Simulation summary

PBEsol run on MgCd2ZnSe4 (Amm2), -1.2% uniaxial strain along [100] finished: cell volume per atom = 26.0 A^3/atom
LDA run on C1 Ca4 I2 Te1 (C2/m, No. 12) finished: calculated band gap = 0.86 eV
PBEsol run on cubic perovskite SrFeO₃ (Pm3̄m, No. 221) finished: density of states N(E) averaged over approximately E_F ± 0.2 eV = 0.222 states/eV per atom, spin polarization ratio near the Fermi energy = -30.62 %, G_H = 102.2 GPa, modulus of elasticity (Hill average) = 255.8 GPa, C11 = 293.8 GPa, C12 = 110.1 GPa
MACE-MPA-0 (machine-learned potential) run on Ag1 Br1 Cl1 Li1 (P4/mmm, No. 123), +2.4% isotropic strain within the (100) plane finished: cell volume per atom = 22.7 A^3/atom
PET-OMAD-S (machine-learned potential) run on Au2 Sr1 (P6/mmm, No. 191) (remark: without LO-TO splitting) finished: highest optical phonon frequency at Γ = 129 1/cm
PBE+D3(BJ) run on Al1 As1 In1 Sb1 (P3m1, No. 156), constrained to the InAlPSb lattice finished: bulk modulus K = 68 GPa
r2SCAN run on BaMnO3 (R3m), +1.5% biaxial strain in the (0001) plane (remark: doubtful) finished: average electron effective mass = 6.14 m_0
PBEsol run on Si8C3Ge5 (Pm), at 8 GPa finished: density of states N(E) averaged over approximately E_F ± 0.4 eV = 0.174 states/eV per atom